Simulation summary

When an O atom (bonded to 1 Ga and 2 Zn; 2.87 Å from the defect) at an O vacancy holding one H (charge +1; as H on metal; the missing O was bonded to 1 Ga and 2 Zn; nearest metals Ga at 1.8 Å, Zn at 1.9 Å, Zn at 2.1 Å, Zn at 2.9 Å and Ga at 3.3 Å) in amorphous mixed oxide of indium, gallium and zinc in the atomic proportions 2:1:3 is calculated with DFT-r2SCAN (remark: such values missed their lab check; a learned potential made the glass), the ¹⁷O C_Q is 3.81 MHz and the EFG asymmetry parameter η is 0.74.

When an O atom (bonded to 1 In and 3 Zn; 3.21 Å from the defect) at an O vacancy with one H 4.0 Å away (charge -1; as H on metal; the missing O was bonded to 2 In and 1 Ga; the metals nearest to the vacant site are Zn at 1.7 Å, In at 2.0 Å, In at 2.5 Å, Zn at 3.0 Å and Ga at 3.5 Å) in amorphous InGaZnO4 (cooled at 270 K/ps) is calculated with HSE06 on r2SCAN geometries (remark: such values missed their lab check; a learned potential made the glass; it may ionize in a larger cell; metals trap two of the electrons, and in HSE06 such forms are almost never as stable as charge +1; the sign means little, as η is near 1), the ¹⁷O C_Q is 2.28 MHz.

We ran LAK on r2SCAN geometries on an O atom (bonded to 2 In and 1 Ga; 2.62 Å from the defect) at interstitial H (charge -1; as H on metal; nearest metals Ga at 1.7 Å, In at 1.9 Å, Ga at 2.8 Å, Ga at 3.0 Å and Ga at 3.0 Å) in amorphous mixed oxide of indium, gallium and zinc in the atomic proportions 2:3:1 (remark: such values missed their lab check; a learned potential made the glass; usually not the lowest form at this charge) and found that its ¹⁷O C_Q is 3.07 MHz.

We ran HSE06 on r2SCAN geometries on an O atom (bonded to 2 In and 1 Ga; 2.67 Å from the defect) at interstitial H (charge -1; as H on metal; nearest metals In at 1.8 Å, Ga at 2.1 Å, In at 2.7 Å, In at 2.9 Å and In at 3.3 Å) in amorphous In-Ga oxide (In:Ga = 3:1) (remark: such values missed their lab check; a learned potential made the glass; usually not the lowest form at this charge) and found that its ¹⁷O C_Q is 5.12 MHz.